Compound & Symmetry & Case & Functional & Remark & Result \\
\hline
Zn vacancy with 2 added H near the amorphous HfO2/amorphous InGaZn4O7 interface & - & 2.2 Å into the amorphous InGaZn4O7 from interface 1 & HISS & one site in one model; the defect moves or rebonds away from this site; includes a wider rearrangement of the stack; not checked against measurements & total binding energy with respect to 2 isolated H atoms (positive = stable), with the charge state held at 0 8.99 eV \\
Ru at the Cu(111)/TaN(0001) coincidence interface with Ta-terminated WC-type TaN & - & one solute atom per 0.66 nm², matched at 4:3 surface cells, rotated by 30°, TaN strained by -0.6% and -0.6% & RPBE & the same calculation in r2SCAN missed its lab check; an idealized interface, with no sites tried inside the TaN; the conductor would break within itself first & Rice-Wang change in work of separation per solute atom, solute on the Cu fracture surface (negative if embrittling) 1.15 eV \\
perovskite BaTiO3:Ca (3 Ca_Ba per 8 f.u.) & - & one quasi-random cell, stress-free, space group Pmm2, pseudocubic axes a ≤ b ≤ c & DFT (LDA) & not checked against measurements & lattice parameter a 3.868 Å; b lattice parameter 3.872 Å; c-axis length 3.976 Å; unit-cell volume per formula unit (V/Z) 59.55 Å3 \\
Hf-substituted Rh(111) (one host atom replaced in the top layer) & - & - & RPBE on rescaled rev-vdW-DF2 geometries & the same calculation in rev-vdW-DF2 missed its lab check on pure metals & Hf-for-Rh substitution energy vs. solid hafnium and rhodium -2.44 eV; seg. energy (ref. like site at depth 4.3 Å, negative favors this site) -0.08 eV \\
a-SiO2 terminated by OH at an areal density of 4.1 nm⁻² & - & gain peak (mostly the antisymmetric C-H stretch of CH3 bonded to N) in the infrared difference spectrum (after less before, reacting groups only, field normal to the surface, 20 cm-1 line width) of the step O-H* + SiMe2(NMe2)2 → O-SiMe(NMe2)2* + CH4, 1.5 nm² cell & r2SCAN+rVV10 & not checked against measurements; one small patch, and a learned potential made the glass; the product may have lower forms & IR intensity gain per cell, expressed as a single line of equal peak height 7.1 km/mol \\
Al2O3 on InGaZn4O7 (both amorphous) & - & mean line of the regular O atoms inside the amorphous Al2O3 in a stack & PBEsol ΔSCF on HSE06 geometries & one small model of the interface; includes this model's interface dipole & O 1s CLS vs. mean BE inside a-InGaZn4O7 0.50 eV \\
Sc/F co-doped ZrO2 (antipolar o-phase, Pbca, 12.5% Sc on cation sites, 6.25% F on anion sites) & - & stress-free, one quasi-random Zr28Sc4O60F4 cell & DFT (LDA) & not checked against measurements & E − E_Pca2_1 -10.8 meV per formula unit \\
a-In–Ga–Zn–O with cation ratio In:Ga:Zn = 1:3:2 & - & 13 non-hydroxyl O atoms (those within 4 Å of the defect) at interstitial H (charge +1; as a hydroxyl; nearest metals Zn at 2.4 Å, In at 2.5 Å, In at 2.8 Å, Ga at 2.9 Å and Zn at 2.9 Å) & DFT (r2SCAN) & not checked against measurements; a learned potential made the glass; without the cell's charged background, about 0.2 eV higher per unit of positive charge & average initial-state O 1s core-level binding energy shift relative to the same atoms in the defect-free structure 0.10 eV \\
atom of phosphorus replacing aluminum at the coincidence interface joining the (111) face of Al3Sc to the (0001) face of titanium & - & one solute atom per 0.87 nm², matched at 1:4 surface cells, rotated by 0°, Ti strained by -1.6% and -1.6% & DFT (r2SCAN) & not checked against measurements; an idealized interface, with no sites tried inside the Ti; a lower structure may exist; a lower, rearranged form isn't counted; the conductor would break within itself first & E_seg^FS, substitutional solute from bulk Al3Sc to the Al3Sc fracture surface (negative = bound) -1.24 eV \\
H2O on Al/Ni-terminated NiAl(110) with 10.7 preadsorbed O atoms/nm² & - & 0.94 nm² cell & rev-vdW-DF2 & the surface itself rearranges & q_Bader(ads) 0.01 e; ΔΦ_ads -1.10 eV; wavenumber of the stiffest harmonic adsorbate mode 3629 cm-1 \\
CF2C(O)CHC(CF3)O(a) → CF2C(O)CHC(CF2)O(a) + F(a) on the Cu(111) facet & - & - & harmonic transition-state theory on RPBE//rev-vdW-DF2 & - & log10(kf/s⁻¹) at 200 °C 1.9; log10(kf/s⁻¹) at 300 °C 3.9; log10(kf/s⁻¹) at 400 °C 5.3; 300 °C reverse rate constant per site at unit coverages, log10(k/s⁻¹) 9.7 \\
Au (gold) & Fm-3m & Ta_Au at the (111) CTB & PBEsol on r2SCAN geometries & not checked against measurements & segregation energy at the site closest to the fault plane (negative = bound) 0.073 eV; E_seg at the most stable site near the fault, negative for binding 0.022 eV \\
amorphous indium-zinc oxide (1:2 In:Zn) & - & H atom (neighbours Zn at 1.69 Å (which has 4 O), Zn at 1.82 Å (3 O), In at 2.13 Å (4 O); nearest O at 2.53 and 2.58 Å) at interstitial H (charge -1; as H on metal; nearest metals Zn at 1.7 Å, Zn at 1.8 Å, In at 2.1 Å, Zn at 3.1 Å and Zn at 3.7 Å) & DFT (r2SCAN) & such values missed their lab check, which had only other elements; a learned potential made the glass; usually not the lowest form at this charge & ²H quadrupole coupling C_Q (eQV_zz/h) 0.053 MHz; η (EFG) 0.61 \\
the gas-phase dissociative ionization e⁻ + InMe2(GeH3) → InMe(GeH3) + CH3⁺ + 2 e⁻ & - & - & CCSD(T)//ωB97X-D3(BJ) & not checked against measurements & reaction threshold energy from thermochemistry at 0 K 12.48 eV \\
the aqueous equilibrium [Co(H2O)6]³⁺ + C2H7NO ⇌ [Co(C2H7NO)(H2O)4]³⁺ + 2 H2O & - & ligand, in any protonation state: ethanolamine & ωB97M-V/SMD//B3LYP-D4 with no outer waters & this method missed its lab check; the method's mean absolute error on like measurements is 8.1 log units & log10 of the stability constant at 25 °C 16.2; standard Gibbs free energy change for the reaction at 25 °C -92.2 kJ mol⁻¹ \\
CH3CH2CH2(a) → CH3CH2CH(a) + H(a) on the Ir(111) facet & - & - & optB88-vdW//rev-vdW-DF2 & not checked against measurements & reaction energy with each species adsorbed separately -0.14 eV \\